{"formula": "near-interface Ge dangling-bond defect backed by one Ge and two Si at SiO₂ on relaxed Si₀.₅Ge₀.₅(001)", "case": "0.9 Å into the Si0.5Ge0.5 from interface 1, total charge 0, reaction: Ge-H → H in one of that atom's back bonds", "xc": "r2SCAN + harmonic transition-state theory", "remark": "one path at one site in one model; only H's modes are counted, with one too many at the saddle; no tunnelling; the same calculation in HSE06 missed its lab check", "forward-rate isotope ratio, H over D, at T = 125 °C": 1.3, "forward-rate isotope ratio, H over D, at T = 400 °C": 1.1}